At the HSE12s level, RuCoCuAl (P4mm) (+4.5% [001]/[110] shear strain) (remark: doubtful: the run may have ended in a false, metastable or unconverged electronic or spin state) shows an average DOS within approximately ±0.2 eV of the Fermi level of 0.277 states/eV per atom, a spin polarization ratio near the Fermi energy of -27.95 % and a largest local magnetic moment (spin contribution) of 1.863 μB.